Computed values

At the DD-PBE0 on HSE06 geometries level, Mo incorporated on the Ti sublattice in rutile titanium dioxide in P4$_{2}$/mnm, tetragonal (charge 0, spin 1, about C2h symmetry, nucleus: Ti with 6 O at 1.93 to 1.98 Å, 3.58 Å from the atom with the most spin, mean of 2 alike) (remark: not checked against measurements) shows a ⁴⁷Ti QCC of -12.8 MHz.
According to r2SCAN + one-dimensional multiphonon theory with HSE06 coupling, a complex of a N monovacancy and Hf incorporated on the Si sublattice in β-silicon nitride (on the N site with 3 Si neighbours at a mean 1.74 Å, net spin 0 μB at charge -1 and 1 μB at charge -2, in a metastable form at charge -1) (remark: depends on where the coupling is taken; such values missed their lab check badly, and real capture can be far faster) has a direct multiphonon-emission cross section for conduction-band electron capture at 300 K, q = -1 of 3.8e-18 cm².
According to HISS, interstitial H near the interface of ZrO2/SiO2 on Si(001) (4.9 Å into the amorphous ZrO2 from interface 2, the first interface of SiO2 with ZrO2, bonded to 1 O at charge +1, bonded to 3 Zr at charge -1) (remark: one site in one model; the same calculation in HSE06 missed its lab check) has an E$_{t}$ − E$_{v}$ (+1/-1), Si of 0.44 eV.
At the r2SCAN+rVV10 level, a shorted parallel-plate capacitor made of (0001)-oriented WZ AlN and (101)-oriented, oxygen-terminated RuO$_{2}$ electrodes (8 cation planes thick, rutile RuO2 strained to fit the film, single domain, polarized from bottom to top, with one N moved from the film's outermost layer into the electrode at the top interface, one per 50 Å², neutral cell, planes counted from the interface that the polarization points away from) (remark: not checked against measurements; an electrode reconstructed) shows an average cation Bader charge in cation layer 7 of 2.27 e and an average cation Bader charge in cation layer 8 of 2.22 e.
At the r2SCAN level, an α-In2Se3-type monolayer of In2S2Se (S-In-S-In-Se from the bottom) (the polar form is the one with its fourfold metal below, in a form with the polarity reversed, on its own relaxed lattice) (remark: not checked against measurements) shows a total energy referenced to the polar state of -0.99 meV per 5-atom cell.
At the BEEF-vdW on rev-vdW-DF2 geometries level, an ordered monolayer of the alkyne C8H6 (R-C≡CH → RCC* + ½ H2, R = phenyl) on bare Ta(110) surface (3.72 molecules per nm², 2 per cell) (remark: this kind of calculation missed its lab check; such changes were mostly too negative) shows a work function difference (coated minus uncoated) of -0.73 eV.
At the HISS level, a Ge dangling bond (backed by two Ge and one Si) with added OH near the interface of SiO2 on relaxed Si0.25Ge0.75(001) (0.5 Å into the Si0.25Ge0.75 from interface 2) (remark: one site in one model; one charge is only metastable; a lower structure may be missing; the passivant doesn't stay bonded at the defect; the defect moves or rebonds away from this site; its rebonding leaves an atom further out short of a bond; the same calculation in HSE06 missed its lab check) shows a (0/-2) charge transition level above the VBM of Si$_{0.25}$Ge$_{0.75}$ of 1.32 eV.
According to HSE06-D3(BJ)//r2SCAN+rVV10 with a ωB97M-V cluster correction, the reaction AlCH3(g) + H* → AlH(CH3)* (insertion in a surface bond) at a surface Si atom on 4H-SiC(11-20) surface covered with H atoms (1.07 nm² cell) (remark: not checked against measurements) has an activation energy E$_{a}$ measured from the adsorbed state of 1.33 eV, a transition-state energy relative to the separated reactants of 0.77 eV, an E$_{a}$ (reverse) of 1.86 eV and a maximum cumulative rise in energy from any state to a later one on the reaction profile, net of any dips of 1.33 eV.